Computed values

| compound | space group | case | theory | remark | thermodynamic transition level ε(0/-1) relative to the valence band maximum under +2% biaxial strain in the (001) plane [eV] |
|---|---|---|---|---|---|
| alpha-quartz silicon(IV) oxide | P3₂21 | boron on the silicon site complexed with hafnium on the silicon site (B_Si–Hf_Si), charge-state-specific ground-state geometry | HSE06 | the supercell may bias an open shell's anisotropy; it may have changed its form; not checked against measurements | 1.977 |